First-principles data

LaAuZn₂ intermetallic [Cmcm], (001) facet, t_film = 13.5 Å by r²SCAN+D3(BJ)-ATM → work function 3.9 eV
MgBaSeSO₈ [R3] by DFT-r2SCAN → hole mass (harmonic mean over directions) 2.832 m_e, shear modulus (Hill average) 35.29 GPa, Young's modulus (Hill average) 87.35 GPa, energy of mixing from BaMgS2O8 and BaMgSe2O8 in the R-3 structure 4.593 meV/atom, Poisson's ratio (Hill average) 0.238, longitudinal speed of sound in a polycrystal 4.941 km/s
Sr₂Au₃AgAl₄ intermetallic [C222], point defect Zn_Al (site 3 of 3), 1 in every 12 substituted by optB88-vdW → density of states within about 0.4 eV of the Fermi level 0.483 states/eV per atom
hexagonal lithium potassium sulfate, point defect Cl_O (2-fold site), 1 in every 24 substituted by optB86b-vdW → net spin moment of the cell 1 μB, largest spin moment on one atom 0.256 μB
copper indium telluride [I4̄2d], point defect Mn_Cu, 1 in every 10 substituted by DFT-PBEsol (remark: doubtful: the moment doesn't fit the electron count, so bands are partly filled on this k-mesh) → theoretical gap between filled and empty levels 0.000 eV
HfTaSe [P4/nmm] by HSE06+D3(BJ) (remark: doubtful: it includes the strain energy of another functional's geometry) → formation energy -0.9 eV/atom
NiCu₇ intermetallic [P2/m], neutral point defect V_Ni, 32-site supercell by DFT-PBEsol → density of states within about 0.4 eV of the Fermi level 0.424 states/eV per atom
Sc₄NS [C2/m], (010) facet, t_film = 10.0 Å by PET-OMat-S (machine-learned potential) → surface energy 1.2 J/m2
titanium trichloride [C2/c], atomically thin sheet, 1 monolayer by rVV10 → work function 5.4 eV
CsTlCu2Cl4 [I222], (100) surface, 11.1 Å film by DFT-r2SCAN → surface energy 0.1 J/m2
Al₂PBi [I4̄2d], point defect C_P, 1 in every 8 substituted by r²SCAN+SOC → substitution energy 2.0 eV
manganese carbide (Mn₂₃C₆) [Fm3̄m] by DFT-PBEsol (remark: doubtful) → density of states within about 0.4 eV of the Fermi level 1.110 states/eV per atom, spin polarisation near the Fermi level 7.06 %, largest spin moment on one atom 1.815 μB